DFT results

[GGA-PBEsol] rhombohedral BaHfN2 (space group R3m, no. 160), in the unit cell of BaHfO2: mean distance to the nearest neighbour = 2.135 Å, mean distance from the N site to its first shell of neighbours = 2.117 Å
[GGA-PBEsol] monoclinic Ta5HfC3Si3 (space group Cm, no. 8), (001) biaxial strain, ε = -3%: longest distance from Si to its first shell of neighbours = 3.087 Å, strain normal to the (001) plane = 3.077 %
[GGA-PBEsol] spinel MgTi2O4, at p = 2.5 GPa: theoretical band gap = 0.0 eV
[HSE] γ-CuBr (space group F-43m, no. 216): theoretical smallest direct gap = 2.135 eV [observed: band gap 2.94 eV (cubic, 293 K)]
[MACE-MPA-0 (machine-learned potential)] PtNiGeSi (space group Pm): volume = 14 Å³ per atom
[GGA-PBE] monoclinic ZrTiO4 (space group Pc, no. 7) (remark: doubtful): mean electron effective mass = 2.01 electron masses
[GFN1-xTB (tight binding)] In5AlN6 (space group P-4m2), +2.25% biaxial strain in the (001) plane: energy relative to the unstrained cell = 5.339 meV/atom, mean in-plane stress, positive in tension = 2.297 GPa
[r²SCAN] rhombohedral NbSi3CGe3 (space group R3m, no. 160): density of states within about 0.2 eV of the Fermi level = 0.498 states/eV per atom
[MACE-MPA-0+D3(BJ) (machine-learned potential)] trigonal CdIn2SnO6 (space group P-3m1, no. 164): volume = 13 Å³ per atom
[AM05] cadmoselite (CdSe): theoretical band gap = 0.6 eV [observed: band gap 1.74 eV (300 K)]
[LAK] cubic NaLaHfTiO6 (space group F-43m, no. 216): theoretical band gap = 3.1 eV
[r²SCAN] SbVO4 (space group I41md): net magnetic moment = 0.3 μB per atom
[GGA-PBE] trigonal Sn7Si5 (space group P3m1, no. 156), (0001) biaxial strain, ε = -2%: density of states within about 0.4 eV of the Fermi level = 0.156 states/eV per atom, mean in-plane stress, positive in tension = -2.007 GPa
[PBE+D3(BJ)] rhombohedral Cd2SeTe (space group R3m, no. 160), (0001) biaxial strain, ε = -2% (remark: without LO-TO splitting): highest zone-center phonon frequency = 181 cm⁻¹
[r²SCAN] triclinic Ca5V2BiO10 (space group P1, no. 1): net magnetic moment = 0.2 μB per atom
[SevenNet-0 (machine-learned potential)] monoclinic VTaSi4 (space group C2/m, no. 12): shear modulus (Hill average) = 64.00 GPa, Young's modulus (Hill average) = 171.9 GPa, Poisson's ratio (Hill average) = 0.343, longitudinal speed of sound in a polycrystal = 6.253 km/s, transverse speed of sound in a polycrystal = 3.055 km/s, elastic Debye temperature = 425.0 K